Simulation summary

When an O atom (bonded to 3 In and 1 Zn; 2.88 Å from the defect) at interstitial H (charge -1; as a hydroxyl; nearest metals In at 2.4 Å, Zn at 2.5 Å, In at 2.7 Å, In at 2.9 Å and In at 2.9 Å) in a-In-Zn-O (cation ratio In:Zn = 5:1) is calculated with LAK on r2SCAN geometries (remark: such values missed their lab check; a learned potential made the glass; it may ionize in a larger cell; metals trap two of the electrons, and in HSE06 such forms are almost never as stable as charge +1), the nuclear quadrupole coupling constant C_Q of ¹⁷O is -2.68 MHz.
We ran r2SCAN+rVV10 on rev-vdW-DF2 geometries on an ordered monolayer of the thiol C6H6S (R-SH → RS* + ½ H2, R = phenyl) on bare WC(0001), ending in W (Γ = 3.9 molecules nm⁻², 2/cell) (remark: not checked against measurements; a ring has leant over, and binds through its carbons) and found that its SAM formation energy per molecule vs the unfunctionalized surface and gas-phase precursor (negative if exothermic) is -3.04 eV.
When RhH(CO)4* → Rh(CO)4* + H* on Rh(111) precovered with 6.0 CO/nm² (slab area 1.01 × 10⁻¹⁴ cm² per cell) is calculated with harmonic transition-state theory on optB88-vdW//rev-vdW-DF2 (remark: the same calculation in rev-vdW-DF2 missed its lab check on clean surfaces' barriers; the layer rearranges into a higher form than its reference, and a lower one may exist; any barrier to entering the layer is left out), the log10 of the reactive sticking coefficient at 300 °C, neglecting site blocking by the layer is 0.0.
When the elementary step SiH2I2* → SiH2I* + I* on NbSi2(10-12) (Si termination) with CH3O pre-adsorbed at 7.8 per nm² (slab area 1.53 × 10⁻¹⁴ cm² per cell) is calculated with r2SCAN+rVV10//rev-vdW-DF2 (remark: the same calculation in rev-vdW-DF2 missed its lab check on clean surfaces' barriers; the surface itself rearranges; it may split as it lands; the saddle has no imaginary mode on a rigid slab; the layer rearranges into a higher form than its reference, and a lower one may exist), the intrinsic activation energy of the surface step, from the adsorbed reactant is 2.83 eV.